Simulation summary

Crystal & Space group & System & lab value & Method & IP [eV] \\
\hline
SnCdTe3(11-20) surface & R3m, No. 160 & 8.7 Å film & - & DFT-LDA & 5.0 \\
cubic Ag2O & Pn-3m & (111) surface, 8.2 Å film & - & PBE+D3(BJ) & 5.0 \\
MgHf2O5 & Cmcm & (001) surface, 5.2 Å film & - & r2SCAN meta-GGA & 5.7 \\
Si2N2O & - & (110) film, about 14 Å thick, with As for the outermost N & - & revPBE+D3 & 5.4 \\
ordered Sr0.5Ca0.5Cd2Sb2(010) surface & C2/m, No. 12 & 7.0 Å film & - & DFT (PBEsol) & 4.1 \\
ordered In0.4Ga0.2Al0.4As(010) surface & Cm, No. 8 & 4.1 Å film & - & PW91 & 5.3 \\
corundum-type In2O3(10-11) surface & R-3c, No. 167 & 6.9 Å film & In2O3 (Ia-3): ionisation energy 8.15 eV & HSE06@PBE & 9.1 \\
zinc-blende BP(110) surface & F-43m, No. 216 & 8.0 Å film & - & SCAN & 5.9 \\